| Compound | System | Theory | Remark | Adsorption energy of the pre-reaction complex (negative if exothermic) [eV] | Reaction energy from separated reactants to separated products [eV] | ΔE on going from isolated reactants to isolated products at the preferred site among those tested [eV] | ΔE (separated reactants → adsorbed products) [eV] |
|---|---|---|---|---|---|---|---|
| amorphous SiO2 with a surface OH density of 4.1 nm⁻² | etch step (*O)SiF3 + CHF3(g) → *OCHF2 + SiF4(g) (CHF3 breaking the last Si-O back bond; once the site has reacted with 2 HF), at the Si that starts bonded to F at 1.56, F at 1.57, F at 1.57 and O at 1.60 Å, whose 1.60 Å bond breaks, 1.45 nm² cell | RPBE//r²SCAN+rVV10 | not checked against measurements; one patch of a glass that a learned potential made; one site of one small amorphous model; the surface is metastable, as it has a lower form | 0.27 | 0.04 | -0.20 | 0.43 |